H_i in a-Al-Sn-Zn-O (Al:Sn:Zn = 1:2:4), -1 charge, hydroxyl H on an O linked to Zn at 1.93, 1.95 Å, next O at 2.23 Å from H by r²SCAN (remark: a learned potential made the glass; this method's wavenumbers just missed their lab check) => harmonic O–H bond-stretching wavenumber 3709 1/cm, d(O–H) 0.967 angstrom, Bader charge on H 0.57 e
H_i in a-In-W-O (In:W = 5:1), charge -1, hydroxyl configuration, O coordinated to In at 2.23 Å and W at 2.31 Å, second-nearest O to H at 1.74 Å by r²SCAN (remark: a learned potential made the glass; this method's wavenumbers just missed their lab check) => harmonic O–H bond-stretching wavenumber 3134 1/cm, d(O–H) 0.994 angstrom, Bader charge on H 0.60 e
interstitial H in amorphous In2O3 (in cells of 150 atoms), -1 charge, hydroxyl H on an O linked to In at 2.09, 2.16 Å, next O at 2.24 Å from H by r²SCAN (remark: a learned potential made the glass; this method's wavenumbers just missed their lab check) => harmonic O–H bond-stretching wavenumber 3692 1/cm, d(O–H) 0.968 angstrom, Bader charge on H 0.58 e
H_i in a-In-W-Zn-O (In:W:Zn = 3:1:2), q = +1, H attached to an O that binds Zn at 1.92 Å, 2.08 Å and 2.12 Å, with the second-nearest O 1.54 Å from H by r²SCAN (remark: a learned potential made the glass; this method's wavenumbers just missed their lab check) => harmonic O–H bond-stretching wavenumber 2772 1/cm, d(O–H) 1.011 angstrom, Bader charge on H 0.63 e
interstitial H in amorphous In-W oxide (In:W = 14:1), charge +1, as a hydroxyl whose O is bonded to In at 2.09 Å, In at 2.28 Å, In at 2.30 Å, with the next O 1.65 Å from H by r²SCAN (remark: a learned potential made the glass; this method's wavenumbers just missed their lab check) => harmonic O–H bond-stretching wavenumber 3016 1/cm, d(O–H) 0.999 angstrom, Bader charge on H 0.62 e
interstitial H in amorphous In-Ga oxide (In:Ga = 1:2), charge +1, as a hydroxyl whose O is bonded to Ga at 1.91 Å, In at 2.09 Å, with the next O 1.71 Å from H by r²SCAN (remark: a learned potential made the glass; this method's wavenumbers just missed their lab check) => harmonic O–H bond-stretching wavenumber 3305 1/cm, d(O–H) 0.985 angstrom, Bader charge on H 0.62 e
H_i in a-In-Sn-Zn-O (In:Sn:Zn = 1:1:1), charge +1, hydroxyl O bonded to Zn at 2.04 Å and Sn at 2.29 and 2.32 Å, next O at 1.96 Å from H by r²SCAN (remark: a learned potential made the glass; this method's wavenumbers just missed their lab check) => harmonic O–H bond-stretching wavenumber 3447 1/cm, d(O–H) 0.982 angstrom, Bader charge on H 0.61 e
interstitial H in amorphous In-Sn oxide (In:Sn = 1:1), charge -1, as a hydroxyl whose O is bonded to In at 2.14 Å, In at 2.26 Å, Sn at 2.32 Å, with the next O 2.14 Å from H by r²SCAN (remark: a learned potential made the glass; this method's wavenumbers just missed their lab check) => harmonic O–H bond-stretching wavenumber 3520 1/cm, d(O–H) 0.979 angstrom, Bader charge on H 0.61 e